rhombohedral AgInSe2 (silver indium selenide) (R-3m, no. 166) was studied in r2SCAN+rVV10, where its shear modulus equals 21 GPa and its Young's modulus E equals 57 GPa.
Within r²SCAN, orthorhombic intermetallic Fe2Ru3Al (Cmmm, no. 65) is found to have a shear modulus of 127 GPa and a Young's modulus E of 321 GPa.
Within r²SCAN, monoclinic Ba3V2O7 (barium vanadium oxide) (P21/m, no. 11) is found to have a shear modulus of 47 GPa and a Young's modulus E of 119 GPa.
rock-salt ClNa was studied in r2SCAN+rVV10, where its shear modulus equals 18 GPa and its Young's modulus E equals 45 GPa. Experiment gives it a shear modulus of 14.9 GPa (halite, isotropic polycrystal average) and a Young's modulus of 40 GPa (polycrystal, hot forged).
Within r²SCAN, monoclinic FNO2Zn4 (Pc, no. 7) is found to have a shear modulus of 34 GPa and a Young's modulus E of 94 GPa.
Within r2SCAN+rVV10, orthorhombic FI3N2O2Y2Zr2 (Pmmn, no. 59) is found to have a shear modulus of 29 GPa and a Young's modulus E of 72 GPa.
Within r²SCAN, hexagonal Zr6MnTe2 (zirconium manganese telluride) (P-62m, no. 189) is found to have a shear modulus of 53 GPa and a Young's modulus E of 136 GPa.
Within r²SCAN, monoclinic O24Ru4Sr8TeW (P2/m, no. 10) is found to have a shear modulus of 53 GPa and a Young's modulus E of 138 GPa.